| Formula | Symmetry | Theory | ε″ (interband, 0.5 eV) | ε″ (interband, 0.75 eV) | ε″ (interband, 1 eV) | ε″ (interband, 1.25 eV) | ε″ (interband, 1.5 eV) | ε″ (interband, 2 eV) |
|---|---|---|---|---|---|---|---|---|
| ScMgIr2 | P4/mmm | r²SCAN | 27 | 16 | 16 | 11 | 11 | 20 |